r²SCAN+U gives RaCeBr4 in C2/c, No. 15 a formation energy of -2.3 eV/atom. DFT (r2SCAN) gives Cs3CuF6 in C2/m, No. 12 a formation energy of -2.6 eV/atom. r²SCAN+rVV10 predicts that Pt3IrTe8 in C2/m, No. 12 has a formation energy of -0.4 eV/atom. DFT (r2SCAN) predicts that CsRb2Ca2F7 in I4/mmm has a formation energy of -3.6 eV/atom. DFT (r2SCAN) predicts that Mg2TaIr3 in Cmmm, No. 65 has a formation energy of -0.6 eV/atom. DFT (r2SCAN) predicts that Ba4Cu3Zn in Pmm2, No. 25 has a formation energy of 0.0 eV/atom. DFT (r2SCAN) predicts that Y3As2S in Immm, No. 71 has a formation energy of -2.0 eV/atom. DFT (r2SCAN) gives LaFeAl11 in C2/m, No. 12 a formation energy of -0.2 eV/atom. DFT (r2SCAN) predicts that BaIrO3 in Cmcm has a formation energy of -1.8 eV/atom. DFT (r2SCAN) gives Nb12PdIn3 in Pmmm, No. 47 a formation energy of -0.1 eV/atom. DFT (r2SCAN) gives La6Ga2Bi in Immm, No. 71 a formation energy of -0.6 eV/atom. r²SCAN+rVV10 gives CaUAs2 in R-3m, No. 166 a formation energy of -1.3 eV/atom.